rev-vdW-DF2 predicts that AlH3(N(CH3)3) adsorbed on Al-terminated Al3Ti(110) precovered with 3.6 N(CH3)2 per nm² (1.4 nm² cell) (remark: this method missed its lab check on clean surfaces; an adsorbed state may be short-lived; it may split as it lands) has a binding energy to the surface (negative if bound) of -0.53 eV. optB88-vdW//rev-vdW-DF2 predicts that the reaction Al(C2H5)3* → Al(C2H5)2* + C2H5* on Al-terminated Al3Ta(110) precovered with 5.0 I per nm² (1.4 nm² cell) (remark: the same calculation in rev-vdW-DF2 missed its lab check on clean surfaces' barriers; the saddle has no imaginary mode on a rigid slab; any barrier to entering the layer is left out) has a transition-state level on the energy profile, with the gas-phase reactant as zero of -0.75 eV. r2SCAN on HSE06 geometries predicts that a Cl–Ge defect pair (Cl_{O}–Ge_{Al}) in alpha-Al2O3 (R-3c) (q = +1, S = 1/2, approximately C1 symmetry) (remark: this charge is never the stable one) has a spin population summed over all Al atoms of 0.02 electrons, a spin population summed over all Cl atoms of 0.07 electrons, a spin population summed over all Ge atoms of 0.39 electrons and a spin population summed over all O atoms of 0.53 electrons. transition-state theory with Eckart tunneling on ωB97M-V//ωB97X-D3(BJ) gives Ti(CH3)Cl3 + HCOOH → Ti(HCOO)Cl3 + CH4 (gas-phase protonolysis) (remark: this method missed its lab check on rates) a log₁₀[k∞(100 °C)/(cm³ molec⁻¹ s⁻¹)] of -20.1, a log₁₀[k∞(200 °C)/(cm³ molec⁻¹ s⁻¹)] of -19.1, a log₁₀[k∞(300 °C)/(cm³ molec⁻¹ s⁻¹)] of -18.5 and a log₁₀[k∞(400 °C)/(cm³ molec⁻¹ s⁻¹)] of -18.0. LAK on r2SCAN geometries predicts that a Ga atom (with a share of the trapped electrons; neighbours O at 1.87, 1.88 and 1.98 Å; nearest metal In at 2.64 Å; 1.83 Å from the defect) at an O vacancy (charge 0; the missing O was bonded to 2 In, 1 Ga and 1 Zn; nearest metals In at 1.7 Å, Ga at 1.8 Å, In at 2.7 Å, Zn at 2.7 Å and Ga at 3.6 Å) in amorphous In-Ga-Zn-O (In:Ga:Zn = 3:1:2) (remark: such values missed their lab check; a learned potential made the glass) has a ⁷¹Ga quadrupole coupling C_Q (eQV_zz/h) of -22.1 MHz and an EFG asymmetry parameter η of 0.45. HSE06 on r2SCAN geometries predicts that an In atom (bonded to 5 O; 3.52 Å from the defect) at an O vacancy holding two H (charge 0; as two H on metals; the missing O was bonded to 4 Zn; nearest metals Zn at 1.7 Å, Zn at 2.0 Å, Zn at 2.1 Å, Zn at 2.6 Å and In at 3.1 Å) in amorphous In-Zn oxide (In:Zn = 1:5) (remark: such values missed their lab check, which had only other elements; a learned potential made the glass) has a ¹¹⁵In nuclear quadrupole coupling constant (C_Q) of -107 MHz. PBEsol ΔSCF on HSE06 geometries gives a Si atom (bonded to 3 Si at 2.32 to 2.36 Å and 1 Ge at 2.39 Å; 3.9 Å from the defect's centre; 6.3 Å into the Si0.75Ge0.25 from the interface) at a Ge vacancy (charge -1; spin moment 1 μB; 6.3 Å into the Si0.75Ge0.25 from the interface) in a stack of SiO2/Si0.75Ge0.25(001) stack with the Si0.75Ge0.25 coherently strained to silicon (remark: atoms' shifts narrowly missed their lab check; one small model of the interface; the alloy is an ordered stand-in; the frozen core made Si's shifts 12% too large in test molecules) an initial-state Si 2p binding energy shift relative to the same atom in the defect-free structure of -0.48 eV and a final-state (screening) contribution to the Si 2p binding energy shift relative to the same atom in the defect-free structure of -0.03 eV. TASK predicts that nitrogen on the oxygen site near the Al2O3/Al0.25Ga0.75N(0001) interface (interface 1, Al0.25Ga0.75N (0001) (Ga face)/amorphous Al2O3, d = 4.7 Å into the Al2O3, site bonded to 3 Al atoms) (remark: one site in one model; the glass itself may hold the carrier; the same calculation in HSE06 missed its lab check) has an E(0/-1) − EV, with EV of Al0.25Ga0.75N of 0.67 eV. ωB97X-D3(BJ) predicts that the ligand redistribution NbHF4(g) + AlH3(g) → NbH2F3(g) + AlH2F(g) has a reacting Nb-F bond length in reactant 1 of 1.86 Å, a Mayer bond index for the Nb-F bond that reacts in the first reactant of 0.95, a Hirshfeld charge of Nb in the first reactant of 1.05 e, a reacting Al-H bond distance in reactant 2 of 1.59 Å, a Mayer bond order of the reacting Al-H bond in the second reactant of 0.95 and a Hirshfeld atomic charge q(Al) in the second reactant of 0.49 e. r2SCAN+rVV10 gives Cl dopant at the coincidence-site-lattice interface between Ru(0001) and two stacked graphene sheets (most stable interstitial site, one solute atom per 0.82 nm², matched at 13:16 surface cells, rotated by 13.9°, graphene strained by -1% and -1%) (remark: not checked against measurements; an idealized interface, with no sites tried inside the graphene) an energy change on moving the solute from a substitutional site in bulk Ru to the segregation site of -1.13 eV. PBEsol on r2SCAN geometries gives Nb migration by the vacancy mechanism in Ru2Al3 (I4/mmm) (starting from Nb on Ru's site and a vacancy of Ru, whose lowest pair has Nb moved to Al's site) (remark: not checked against measurements; an upper bound; activation energies built on it missed their lab check) a migration barrier within the (001) plane of 3.15 eV, an upper bound on the migration barrier for three-dimensional diffusion of 8.32 eV and a peak energy of the highest impurity–vacancy exchange step, measured from the most strongly bound impurity–vacancy pair of 1.95 eV. r2SCAN+rVV10 predicts that the etch step (*C)2CH2 → the surface without it + CH2(g) (CH2 leaving; once the site has reacted with 1 H2) on H-saturated diamond(111) with every topmost C atom capped by one H (simulation cell of 0.88 nm²) (remark: this method missed its lab check on barriers; a spin crossing wasn't calculated; the path was followed in a higher electronic state) has a kinetic barrier of 3.94 eV, a ΔE‡_rev (adsorbed products → TS) of 0.43 eV and an effective activation energy Ea,eff (largest rise from any state to any subsequent state, desorption included) of 3.94 eV. r2SCAN-D4/SMD//B3LYP-D4 gives the Ti-O bond-breaking step in wet etching of TiO2 (modeled by the Ti(OH)3-OTi(OH)3 cluster) by liquid water (hydrolyzed in pure water, 4 more waters included explicitly) (remark: this method missed its lab check; the change with temperature is unreliable; the metal has fewer neighbors than in many solids, so may react far more easily than its film; the metal may hold too few waters; ωB97M-V's barriers on metals are below measured ones; forms with a further bridge, which can be much lower, were left out) a log10 of the pseudo-first-order Eyring rate constant per bond in s⁻¹ at 80 °C in pure water of 5.4 and a log10 of the pseudo-first-order Eyring rate constant per bond in s⁻¹ at 160 °C in pure water of 4.6. rev-vdW-DF2 predicts that H2 dissociation (H2* → 2 H*) on Ir(211) with 2.2 preadsorbed Cp ligands per nm² (in-plane cell area 1.82 nm²) (remark: this method missed its lab check on clean surfaces' barriers; any barrier to entering the layer is left out; the saddle is mainly another motion than the bond's breaking) has a transition-state level on the energy profile, with the gas-phase reactant as zero of -0.02 eV. harmonic transition-state theory on r2SCAN+rVV10//rev-vdW-DF2 predicts that O3* → O2* + O* on Rh(211) precovered with 1.7 hfac nm⁻² (1.78 nm² cell, hfac: hexafluoroacetylacetonate) (remark: the same calculation in rev-vdW-DF2 missed its lab check on clean surfaces' barriers; the layer has a lower arrangement that the search missed; the search may have missed a lower arrangement of the layer; the slab's lower magnetic state isn't used) has a log₁₀(k_−1/s⁻¹), reverse step, per site with θ = 1 for each reacting adsorbate, T = 300 °C of -11.0 and a log10 of the reactive uptake coefficient at 300 °C, excluding site blocking by the layer of 0.0. r2SCAN meta-GGA predicts that an In atom (bonded to 6 O; 3.99 Å from the defect) at interstitial H (charge -1; as H on metal; nearest metals Ga at 1.7 Å, In at 1.9 Å, Ga at 2.9 Å, Ga at 3.0 Å and In at 3.5 Å) in amorphous In-Ga oxide (In:Ga = 1:1) (remark: such values missed their lab check, which had only other elements; a learned potential made the glass; usually not the lowest form at this charge) has a ¹¹⁵In nuclear quadrupole coupling constant (C_Q) of -131 MHz and an EFG asymmetry parameter η of 0.44.